First-principles data

Crystal & Theory & Remark & log10(k$_{f}$/s⁻¹) at 200 °C & log10(k$_{f}$/s⁻¹) at 300 °C & log10(k$_{f}$/s⁻¹) at 400 °C & log10 of the backward rate constant in site⁻¹ s⁻¹ at 300 °C and unit coverages & log10 of the reactive sticking coefficient at 300 °C \\
\hline
conversion of the ring species cyclo[C(CHCH$_{2}$)CHCHCHCHCH]* to cyclo[C(CHCH)CHCHCHCHCH]* with release of H* onto Ru(10$\bar{1}$1) & harmonic transition-state theory on rev-vdW-DF2 & this method missed its lab check on barriers & 9.8 & 10.4 & 10.8 & 7.5 & 0.0 \\